At the r²SCAN (VASP) level, C_As at the ISF on the (111) plane in indium arsenide InAs (F-43m) (charge -1) (remark: not checked against measurements; uncertain by about 0.005 eV from the potential step across the fault) shows a segregation energy (on the site nearest the fault plane, negative if bound, from the side of the polar fault on which the guest's energy is lower) of 0.042 eV and a segregation energy (on the lowest site near the fault, negative if bound, from the side of the polar fault on which the guest's energy is lower) of 0.011 eV.
At the PBEsol on rescaled r²SCAN geometries (VASP) level, substitutional P on the C site at the (5,3) triple Shockley stacking fault on the (0001) plane in SiC (P6_3mc) (4H polytype, Zhdanov numbers counted towards the Si face, charge +1) (remark: not checked against measurements; uncertain by about 0.01 eV from the potential step across the fault) shows a segregation energy (on the site nearest the fault plane, negative if bound, from the bulk's cubic site, from the side of the polar fault on which the guest's energy is lower) of 0.224 eV and a segregation energy (on the lowest site near the fault, negative if bound, from the bulk's cubic site, from the side of the polar fault on which the guest's energy is lower) of 0.107 eV.
At the DFT (r2SCAN) level, the Rh vacancy at the coherent twin boundary on (111) in Rh (Fm-3m) (remark: not checked against measurements) shows a segregation energy (on the site nearest the fault plane, negative if bound) of -0.138 eV.
At the PBEsol on r²SCAN geometries level, Ge on W's site at the stacking fault on (110) in WSi2 (I4/mmm) (with a shift of 1/4[1-11]) (remark: not checked against measurements) shows a segregation energy (on the site nearest the fault plane, negative if bound) of -0.292 eV and a segregation energy (on the lowest site near the fault, negative if bound) of -0.367 eV.
According to DFT (r2SCAN), zirconium on the tungsten sublattice at the γus configuration for (110) slip by 1/2[1-11] in W (Im-3m) (remark: not checked against measurements) has a segregation energy (on the site nearest the fault plane, negative if bound) of -0.362 eV and a change in the fault energy per 1% of sites (estimated for a dilute random solution) of -9.9 mJ/m².
At the RPBE on r²SCAN geometries level, silver on an osmium site at an I2-type (0001) stacking fault in Os (P6_3/mmc) (remark: not checked against measurements; the reference site may not be converged) shows a segregation energy (on the site nearest the fault plane, negative if bound) of -0.743 eV.
At the DFT (r2SCAN) level, Ru on Cu's site at the extrinsic stacking fault on (111) in Cu (Fm-3m) (remark: not checked against measurements) shows a segregation energy (on the site nearest the fault plane, negative if bound) of 0.034 eV and a segregation energy (on the lowest site near the fault, negative if bound) of 0.012 eV.
At the r²SCAN (VASP) level, the P vacancy at the intrinsic stacking fault on (111) in aluminum phosphide AlP (F-43m) (charge +1) (remark: not checked against measurements; uncertain by about 0.005 eV from the potential step across the fault) shows a segregation energy (on the site nearest the fault plane, negative if bound, from the side of the polar fault on which the guest's energy is lower) of 0.024 eV and a segregation energy (on the lowest site near the fault, negative if bound, from the side of the polar fault on which the guest's energy is lower) of 0.014 eV.